Simulation summary

compound & space group & system & functional & remark & result & measured \\
\hline
CaV2O6 & C2/m & (110) surface, 3.5 Å film & GGA-PBE & - & ionization energy 7.0 eV & - \\
white tin (Sn) & - & - & GGA-PBEsol & - & lattice constant a 5.811 Å; lattice constant c 3.161 Å; density 7.387 g/cm³; mean distance to the nearest neighbour 3.011 Å; shortest distance between two atoms 3.011 Å & a = 5.82, c = 3.18 Å (tetragonal, 293 K), density = 7.31 g/cm³ (white, tetragonal, 298 K) \\
In$_{2}$NP & P3m1 & (11$\bar{2}$0) facet, 7.8 Å thick film & LDA & doubtful: it includes the strain energy of another functional's geometry & surface energy 0.6 J/m² & - \\
TaWC & P3m1 & - & PET-MAD-S 1.6 (machine-learned potential) & - & lowest optical phonon at the zone centre (negative if imaginary) 104.2 cm⁻¹ & - \\
ordered In$_{0.75}$Ga$_{0.25}$P$_{0.5}$As$_{0.5}$ & Cm & (010) facet, 4.2 Å thick film & GGA-PBEsol & - & electron affinity 3.7 eV & - \\
ThCr2Si2-type BaRh$_{2}$As$_{2}$ & - & (101) facet, 3.8 Å thick film & PET-MAD-S 1.6 (machine-learned potential) & - & surface energy 1.0 J/m² & - \\
ordered InP$_{0.8}$As$_{0.2}$ & Cm & substitutional germanium on the phosphorus site (GeP) (site 3 of 4), 1 of 12 replaced & rSCAN & doubtful: it includes the strain energy of another functional's geometry & substitution energy 1.5 eV & - \\
ordered Cs$_{0.5}$K$_{0.5}$AgO & Immm & - & AM05 & doubtful: it includes the strain energy of another functional's geometry & energy of mixing from CsAgO and KAgO in the I4/mmm structure 16.69 meV/atom & - \\
zinc-blende AlP & F$\bar{4}$3m & - & HSE06@PBE & - & calculated band gap 2.3 eV & band gap = 2.5 eV (0 K) \\
ZnPbNP & P3m1 & (11-20) surface, 7.5 Å film & GGA-PBEsol & - & surface energy 0.6 J/m² & - \\
Si6C5Ge & Pmm2 & - & GGA-PBE & - & density of states within about 0.4 eV of the Fermi level 0.078 states/eV per atom & - \\
H$_{2}$NiO$_{2}$ & P$\bar{3}$m1 & 2D slab, 2 ML & r2SCAN+rVV10 & - & electron effective mass 0.70 electron masses & - \\
Zr$_{2}$PtCu & P4/mmm & - & GGA-PBEsol & - & density of states within about 0.2 eV of the Fermi level 0.894 states/eV per atom; mean Fermi velocity 3.759 10⁵ m/s & - \\
InScF6 & R-3 & - & GGA-PBE & - & calculated smallest direct gap 5.890 eV & - \\
InSe & R3m & - & HSE06@PBE & - & calculated smallest direct gap 0.889 eV & smallest direct gap = 1.35 eV (rhombohedral) \\
Sc$_{5}$Ta$_{5}$Ge$_{6}$ & Pm & neutral germanium vacancy (VGe) (site 1 of 6), 32-atom host supercell, chemical potentials taken from the elemental phases & r²SCAN & - & formation energy 3.6 eV & - \\